First-principles data

When the reaction HF + Si(OH)3(SiH3) → SiF(OH)3 + SiH4 in aqueous solution (undissociated molecules at 1 mol/L in pure water, no explicit solvent) is calculated with ωB97M-V/C-PCM//B3LYP-D4 (remark: checked against only a few measurements), the G(products) − G(reactants) at 25 °C is -165.5 kJ mol⁻¹.